Calculated properties

- Mg30MnNbO32 (P4/mmm, tetragonal): r2SCAN+U net magnetic moment μ 0.03 Bohr magnetons per atom
- La4PN2 (Cmcm, orthorhombic): r²SCAN relative change in magnetic moment per unit volumetric strain, (dM/M)/(dV/V) 7.77, inverse volume compressibility 78.7 GPa
- olivine-type lithium zinc bromide: r²SCAN mean net atomic charge of Li from Bader analysis 0.92 e, mean net atomic charge of Zn from Bader analysis 1.03 e, mean net atomic charge of Br from Bader analysis -0.72 e
- AcH3F6 (R3m, rhombohedral): r²SCAN average Bader volume of Ac 20.7 Å^3, average Bader volume of H 0.9 Å^3, average Bader volume of F 17.0 Å^3
- Pd7GeP2 (I4/mmm, tetragonal): r²SCAN real part of the dielectric function at 633 nm -5.8, imaginary relative permittivity (2nk) at 633 nm 20
- Li2Zn(CO3)2 (R-3, rhombohedral): r²SCAN Li-site Vzz 0.059 ×10²¹ V/m², Li quadrupolar asymmetry parameter ηQ 0.00, Li quadrupolar coupling constant CQ (absolute value) 0.057 MHz, highest Li NQR frequency 0.028 MHz, Zn-site Vzz -1.46 ×10²¹ V/m², Zn quadrupolar asymmetry parameter ηQ 0.00
- ordered CaGa0.5Al0.5 (P4/mmm, tetragonal): r²SCAN Ca-site Vzz 0.04 ×10²¹ V/m², Ga-site Vzz 0.15 ×10²¹ V/m², Ga quadrupolar asymmetry parameter ηQ 0.00, Ga quadrupolar coupling constant CQ (absolute value) 0.630 MHz, highest Ga NQR frequency 0.315 MHz, Al-site Vzz -0.04 ×10²¹ V/m²
- ZnMnTeO6 (P-31c, trigonal): r2SCAN+U mean Mn spin moment together with the spin it induces in its surroundings 3 μB